First-principles data

| Formula | Symmetry | Theory | Total magnetic moment per atom [Bohr magnetons per atom] |
|---|---|---|---|
| NaSiBO4 | P6_3, #173 | DFT (r2SCAN) | 0.00 |